{"compound": "five-coordinate site of α-AlF3(01-12)", "system": "reaction AlCl* + F* + HCl(g) → AlCl2* + HF(g) at a top Al atom (originally bonded to 5 F), 1.92 nm² cell", "method": "r²SCAN+rVV10", "remark": "not checked against measurements; a state may be metastable", "reaction energy of the ligand's uptake [eV]": 0.52}